Computed values

## clean GaAs(110), surface As atom (bonded to 3 Ga, and to In of the adsorbate; 0.2 Å below the adsorbate-free surface's top heavy atom) beside reacted InMe3 (split into C2H6In (on As) and CH3 (on Ga)), 0.74 nm⁻² coverage
HSE06 ΔSCF on r2SCAN+rVV10 geometries results
remark: its lab check passed, but had no case like this; its calibration, in a metal, may not carry over; other products may be lower
EB(As 3d5/2) (adsorbate-free surface E_vac = 0, calibrated to one experimental line): 45.83 eV

## clean RuAl(110), As atom (in AsH; bonded to H, and to 2 Ru and Al of the surface) of reacted AsH3 (split into AsH (on Al and Ru) and 2 × H (on Ru)), 1.00 nm⁻² coverage
r2SCAN ΔSCF on r2SCAN+rVV10 geometries results
remark: its lab check passed, but had no case like this; its calibration, in a metal, may not carry over; other products may be lower
arsenic 3d5/2 electron binding energy below the Fermi level after calibration against a single experimental peak: 40.48 eV

## clean (001)-oriented C54 TiSi₂ surface, As atom (bonded to 3 H, and to Ti of the surface) of intact adsorbed AsH3, 0.64 nm⁻² coverage
r2SCAN ΔSCF on r2SCAN+rVV10 geometries results
remark: its lab check passed, but had no case like this; the thin slab distorts; the surface is metastable, as it has a lower form; its calibration, in a metal, may not carry over; at best metastable, as a reacted form is lower
arsenic 3d5/2 electron binding energy below the Fermi level after calibration against a single experimental peak: 43.01 eV

## gaseous (tert-butyl)arsine (AsH2(tBu)), As atom (bonded to 2 H and C), isolated molecular species
RPBE ΔSCF on r2SCAN+rVV10 geometries results
remark: its lab check passed, but lacked some of these elements; its calibration, in a metal, may not carry over
EB(As 3d5/2) (E_vac = 0, calibrated to one experimental line): 47.90 eV

## pristine Cu(111), As atom (bonded to 3 Cl, and to Cu of the surface) of intact adsorbed AsCl3, 1.14 nm⁻² coverage
r2SCAN ΔSCF on r2SCAN+rVV10 geometries results
remark: its lab check passed, but had no case like this; its calibration, in a metal, may not carry over; at best metastable, as a reacted form is lower
arsenic 3d5/2 electron binding energy below the Fermi level after calibration against a single experimental peak: 43.14 eV

## bare Ge(100), with buckled dimers (p(2×2)), As atom (in AsH2; bonded to 2 H, and to Ge of the surface) of reacted AsH3 (split into AsH2 (on Ge) and H (on Ge)), coverage 0.78 per nm²
HSE06 ΔSCF on r2SCAN+rVV10 geometries results
remark: its lab check passed, but had no case like this; its calibration, in a metal, may not carry over; other products may be lower
EB(As 3d5/2) (adsorbate-free surface E_vac = 0, calibrated to one experimental line): 46.07 eV

## Mo(110)-(2×1)-O (θ = 1/2, 3-fold hollow sites), As atom (in AsH; bonded to H, and to 3 Mo of the surface) of reacted AsH3 (split into AsH (on Mo) and 2 × H (on Mo)), 0.89 nm⁻² coverage
r2SCAN ΔSCF on r2SCAN+rVV10 geometries results
remark: its lab check passed, but had no case like this; its calibration, in a metal, may not carry over; other products may be lower
arsenic 3d5/2 electron binding energy below the Fermi level after calibration against a single experimental peak: 40.29 eV

## clean InAs(110), surface As atom (bonded to 3 In; level with the surface's top heavy atom; one of 6 alike)
HSE06 ΔSCF on r2SCAN+rVV10 geometries results
remark: its calibration, in a metal, may not carry over
EB(As 3d5/2) (E_vac = 0, calibrated to one experimental line): 45.25 eV